First-principles data

hydroxylated wurtzite ZnO(0001), OH_br density = 5.6 nm⁻² (br = bridging), reaction O-H* + In(acac)3 → O-In(acac)2* + Hacac (first ligand exchange), in-plane supercell area 1.08 nm²; r2SCAN+rVV10 (remark: the polar slab has an unscreened field); r(In-O), bond formed, in the product geometry 1.99 Å
wurtzite AlN [P63mc], Au on Al's site, charge -1, spin 1/2, about C3v symmetry, nucleus: Al with 4 N at 1.84 to 1.91 Å, 3.09 Å from the atom with the most spin, mean of 3 alike; r2SCAN on HSE06 geometries (remark: the isotropic part lacks core polarization); isotropic ²⁷Al HFCC 2.51 MHz; ²⁷Al anisotropic hyperfine constant b (A∥ = a + 2b) 0.86 MHz
amorphous Cu50Zr50 with one Cu atom replaced by V, averaged over the different sites; r2SCAN (remark: not checked against measurements; a learned potential made the glass; only 1 site gave a value; sites were chosen for an easy hop of the host's atom); E_bind to an adjacent Cu vacancy (> 0 for attraction) 0.08 eV; activation barrier for a jump into an adjacent vacant Cu site 0.08 eV
unpassivated Ge(111)-2×2 surface with germanium adatoms, reaction InCl3(g) → InCl2* + Cl* (dissociative adsorption; InCl2 goes to the Ge rest atom and Cl to the Ge adatom) at an adatom and the nearest rest atom (bare Ge and bare Ge), in-plane supercell area 1.66 nm²; RPBE//r2SCAN+rVV10 (remark: r2SCAN+rVV10 missed its lab check on barriers; the saddle may be that of another motion); energy barrier measured from the adsorbed state 0.12 eV; ΔE_TS with reactants at infinite separation as reference -0.90 eV; reverse barrier height E_b,rev 0.01 eV
interstitial B at the B20 CoSi(001)/Ru(0001) coincidence interface, areal solute density 1/0.96 nm⁻², commensurate 5:15 surface cells, θ = 11.6°, ε(Ru) = 2.5%, -1.4%; r2SCAN (remark: not checked against measurements; an idealized interface, with no sites tried inside the Ru; r2SCAN probably overstates its magnetism; the host has moments that may be an artifact; the interface was relaxed in a higher electronic state); lowest segregation energy relative to an interstitial site in bulk CoSi (negative = favored) -2.74 eV
α-quartz SiO2 [P3221], C on Si's site next to interstitial Na, charge 0, spin 1/2, about C1 symmetry, nucleus: Si with 4 O at 1.60 to 1.65 Å, 2.69 Å from the atom with the most spin; r2SCAN on HSE06 geometries; net unpaired spin inside the atomic Voronoi polyhedron 0.004 electrons
polar orthorhombic (Pca21) ZrO2 with Lu on 6.25% of the cation sites and compensating vacancies on 1.56% of the O sites, (111) film at +2% biaxial strain, one quasi-random Zr30Lu2O63 cell, uniform polarization reversal with the polar and spacer layers swapping roles; HSE06 on r2SCAN+rVV10 geometries (remark: not checked against measurements); polarisation switching barrier 15.6 meV per formula unit
amorphous InZnO_x (In/Zn = 1/3), O atom (bonded to 1 In and 3 Zn at 1.92 to 2.20 Å), melt-quench model no. 6, without defects; LAK on r2SCAN geometries (remark: such values missed their lab check; a learned potential made the glass); ¹⁷O quadrupole coupling C_Q (eQV_zz/h) 2.70 MHz
aqueous Si(OH)F2-OSiH3 + OH⁻ reaction (Si–O cleavage, SiO2 cluster model), associative pathway, 2 additional explicit waters, etchant concentration 1 mol/L; PBE0-D3(BJ)/SMD//B3LYP-D4 (remark: this method missed its lab check); largest free energy barrier at 25 °C measured from the reactants or any preceding minimum 53.5 kJ/mol; common logarithm of the transition-state theory (TST) rate per bond per second in 1 molar etchant at 25 °C 3.4
near-interface V_O, amorphous Al2O3 on 1L WSe2, 3-coordinate site (bonded to Al) in a-Al2O3, 5.5 Å away from interface 2, electron chemical potential at the single-layer WSe2 VBM, O2 molecules as reservoir; r2SCAN+rVV10 (remark: one site in one model; not checked against measurements); E_form(q = +1) 5.63 eV; E_form(q = 0) 6.37 eV
GaN, tin–calcium complex (Sn_Ga–Ca_Ga), charge +1, spin 1/2, about C1 symmetry, nucleus: N with 4 Ga at 1.92 to 1.96 Å, 2.87 Å from the atom with the most spin; PBEsol on HSE06 geometries; ¹⁴N isotropic hyperfine coupling constant 2.06 MHz; ¹⁴N dipolar HFCC A_dip (A∥ = A_iso + 2A_dip) 3.29 MHz; ¹⁴N quadrupole coupling constant e²qQ/h 0.29 MHz; net unpaired spin inside the atomic Voronoi polyhedron 0.062 electrons
entrance-channel complex of gas-phase protonolysis, CoCl2 + CH3CH(CH3)OH → Co(CH3CH(CH3)O)Cl + HCl, on the quartet potential energy surface; ωB97X-D3(BJ); S − S(separated reactants) at 298 K and 1 bar -140.7 J/(mol K); Hirshfeld charge of the first reactant fragment -0.25 e; integrated spin density on the atoms of reactant 1 2.94
polar orthorhombic (Pca21) ZrO2 with Ce on 6.25% of the cation sites, (111) film at +1% biaxial strain, one quasi-random Zr30Ce2O64 cell, lowest unconstrained path found for polarization reversal in 32 formula units; r2SCAN (remark: not checked against measurements; its saddle is one of uniform reversal); polarisation switching barrier 26.6 meV per formula unit
AlAs, silicon–silicon complex (Si_Al–Si_Al), charge 0, Cs symmetry, local vibrational mode: the 2nd highest of 6 found about its light atoms, in a phonon gap; RPBE at r2SCAN's lattice (remark: its lab check passed, but had no case like this; the defect has a further local mode, which wasn't calculated); harmonic vibrational frequency (64-site supercell, single k-point) 320 cm-1
monoclinic ZrO2 [P21/c], Ge on Zr's site next to Sr on Zr's site, in its lowest form at each charge; HSE06 (remark: the pair may not be bound; its two charges lie on unlike sites or axes; not checked against measurements); transition level ε(2-/4-) measured from the VBM 4.35 eV; pressure dependence of the (-2/-4) level above E_V, d(E_T − E_V)/dP 43 meV/GPa; pressure dependence of the (-2/-4) level depth below E_C, d(E_C − E_T)/dP -47 meV/GPa
In-Ga-Zn oxide (amorphous, 3:1:2 metal atomic ratio), nearest metal to an H on metal at an O vacancy holding one H (charge -1; with two electrons trapped on metals); LAK ΔSCF on r2SCAN geometries (remark: not checked against measurements; a learned potential made the glass; most sites may ionize in a larger cell; most sites are probably less stable than at charge +1); 1-standard-deviation spread of the Ga 2p XPS chemical shift over the 4 sites at which that atom is gallium 0.34 eV; 1-standard-deviation spread of the Zn 2p XPS chemical shift over the 9 sites at which that atom is zinc 0.29 eV
corundum (Al2O3), silicon–chlorine complex (Si_Al–Cl_O), charge +1, spin 1/2, about C1 symmetry, nucleus: O with 1 Si at 1.68 Å and 3 Al at 1.88 to 2.12 Å, 1.68 Å from the atom with the most spin; HSE06 (remark: this charge is never the stable one); p contribution to the site's PAW-sphere spin magnetisation 0.035 electrons
Nb2N [P-31m], In migration by the vacancy mechanism, on Nb's site, paired with a vacancy of Nb; optB86b-vdW on r2SCAN geometries (remark: the same calculation in r2SCAN missed its lab check); activation energy of diffusion at a fixed vacancy concentration 2.91 eV
gaseous BH2(CO), name: carbonyldihydridoboron; binary-encounter-Bethe (BEB) theory on G0W0 levels//ωB97X-D3(BJ) (remark: not checked against measurements); Maxwellian-averaged ionization rate coefficient at an electron temperature of 2 eV 1.3e-16 m³/s; Maxwellian-averaged ionization rate coefficient at an electron temperature of 3 eV 9.7e-16 m³/s; Maxwellian-averaged ionization rate coefficient at an electron temperature of 5 eV 6.4e-15 m³/s; Maxwellian-averaged ionization rate coefficient at an electron temperature of 10 eV 3.5e-14 m³/s
reaction Ru(C6H6)(chd)* → Ru(cyclo[CCHCHCHCHCH])(chd)* + H* on Al-terminated RuAl(100) precovered with 4.3 C2H5 per nm², 1.61 nm² cell, chd: 1,3-cyclohexadiene; r2SCAN+rVV10//rev-vdW-DF2 (remark: the same calculation in rev-vdW-DF2 missed its lab check on clean surfaces' barriers; the barrier may be too high, as the path starts above the reactants' lowest state; the barrier may be too low, as DFT didn't follow the whole path); forward activation barrier from the adsorbed reactant 1.69 eV; apparent activation energy relative to the gas-phase reactant 1.04 eV; change in apparent activation energy relative to the clean surface, both measured from the gas phase 0.85 eV
amorphous InGaO_x (In/Ga = 1/2), O atom (bonded to 1 In and 2 Ga at 1.83 to 2.11 Å) (the higher in coupling of 2 such), melt-quench model no. 7, without defects; r2SCAN with semicore states (remark: such values missed their lab check; a learned potential made the glass); ¹⁷O quadrupole coupling C_Q (eQV_zz/h) 5.52 MHz
orthorhombic MgZnO2 (Pmc2₁) doped with Hf at 3.12% of the Mg sites, i.e. 6.6×10²⁰ Hf per cm³, ordered-alloy model without spin-orbit coupling, periodic arrangement of neutral dopant atoms, undoped bulk r2SCAN cell dimensions; TASK on r2SCAN geometries (remark: not checked against measurements); valence band edge shift due to doping (lowest split component) -0.047 eV; SW of the lowest VBM sublevel 28 %; dopant-induced energy shift of the second-lowest-lying state split from the valence-band edge 0.027 eV; spectral weight (SW) of the second lowest of the levels split from the top of the valence band 57 %
Ge on Si's site near the interface of SiO2 on Si0.75Ge0.25(110) strained to Si, 1.1 Å into the amorphous SiO2 from interface 1, at a site bonded to 4 O, Fermi level at the VBM of Si0.75Ge0.25, against Ge and Si; HSE06 (remark: one site in one model; not checked against measurements); E_form(q = 0) 3.76 eV
short-circuited Mo(110)/wurtzite Al0.67Sc0.33N(0001)/Mo(110) capacitor, 8 cation planes thick, ordered alloy with zigzag chains of the rarer cation, bcc Mo strained to fit the film, abrupt single-domain model, polarized from bottom to top, with one N vacancy in the layer of cation plane 4 from the bottom, one per 83 Å², neutral cell, planes counted from the interface that the polarization points away from; r2SCAN+rVV10 (remark: not checked against measurements); N(E_F) in cation plane 1 0.047 per eV per cation; N(E_F) in cation plane 2 0.0068 per eV per cation; N(E_F) in cation plane 3 0.0013 per eV per cation; N(E_F) in cation plane 4 0.00026 per eV per cation; N(E_F) in cation plane 5 0.00031 per eV per cation; N(E_F) in cation plane 6 0.0014 per eV per cation
clean (110) surface of molybdenum, C atom (bonded to 3 C, and to Mo of the surface) of intact adsorbed Pt(MeCp)Me3, θ = 0.89 nm⁻²; PBEsol ΔSCF on r2SCAN+rVV10 geometries (remark: not checked against measurements; partly dissociated, with a bond stretched by over 18%); core-level C 1s binding-energy shift (relative to C bonded to 3 C and Pt in gaseous Pt(MeCp)Me3, after adding the adsorbate-free surface's work function) -1.12 eV
protonolysis reaction SiH3OCH3(g) + H2(g) → SiH4(g) + CH3OH(g); PBE0-D3(BJ)//ωB97X-D3(BJ); heat of reaction ΔH at 298 K 68.3 kJ/mol
Mg_S in free-standing monolayer 2H-WS2; r2SCAN+rVV10 (remark: such values missed their lab check); transition level ε(2+/1+) measured from the VBM -0.56 eV; transition level ε(2+/1+) measured down from the CBM 2.54 eV; ε(+2/+1) vs. vacuum -6.52 eV; transition level ε(1+/0) measured from the VBM 0.54 eV; donor ionization energy (1+/0) 1.43 eV; ε(+1/0) vs. vacuum -5.41 eV
Si2H6 adsorbed on Ni/Si-terminated NiSi(111) precovered with 1.9 (EtCp) per nm², 1.54 nm² cell; r2SCAN+rVV10//rev-vdW-DF2 (remark: the same calculation in rev-vdW-DF2 missed its lab check on clean surfaces; an adsorbed state may be short-lived; the clean surface's cell may differ in width; it binds differently on the clean surface); adsorption energy difference from the bare surface (positive if weaker) 0.16 eV
monoclinic HfO2, titanium–sulfur complex (Ti_Hf–S_O), charge -2, spin 1, on the O site with 3 Hf at a mean 2.08 Å, about C1 symmetry, nucleus: Hf with 6 O at 2.02 to 2.29 Å and 1 S at 2.51 Å, 3.46 Å from the atom with the most spin; r2SCAN on HSE06 geometries; net unpaired spin inside the atomic Voronoi polyhedron 0.012 electrons
gaseous MoOCp(CO)(NO); PBE0-D3(BJ)//ωB97X-D3(BJ); S–T gap (E_triplet − E_singlet) 26.8 kJ/mol
a-InGaZnO4 surface at a coverage of 6.9 OH/nm², band of the Mo-Cl stretch of Cl bonded to Mo (mixed with the In-O stretch of OH bonded to Ga and In; one mode per cell) at the reacting site before the step O-H* + O-MoO2Cl* → (O)2MoO2* + HCl (earlier: MoO2Cl2 binds at O-H and loses Cl as HCl), 1.2 nm² per periodic cell; rev-vdW-DF2 (remark: such values missed their lab check in r2SCAN+rVV10; one small patch, and a learned potential made the glass; less sure, as it couples to atoms that were held); harm. freq. 385 cm-1
hexagonal GeO2, zinc at an interstitial site, most stable configuration on the diffusion path; HSE06 (remark: a rival form or path lies close; not checked against measurements); trace of the relaxation volume tensor for q = +2, E_F at the VBM 6.4 Å^3; relaxation volume for q = +2, E_F at the CBM 24.3 Å^3